{"compound": "Cs3CrMoF9", "space_group": "R3m", "method": "GGA-PBE", "theoretical min. direct gap [eV]": 1.86}
{"compound": "Rb2CuRhBr6", "space_group": "Fm-3m", "method": "HSEsol", "theoretical min. direct gap [eV]": 1.43, "density ρ [g cm⁻³]": 5.08, "E_compound − E_competing phases [meV atom⁻¹]": 69}
{"compound": "Li2ZnSiO4", "space_group": "I-4", "method": "HSE", "theoretical min. direct gap [eV]": 6.24}
{"compound": "Rb2NaOsO6", "space_group": "Imm2", "method": "r²SCAN", "theoretical min. direct gap [eV]": 1.42}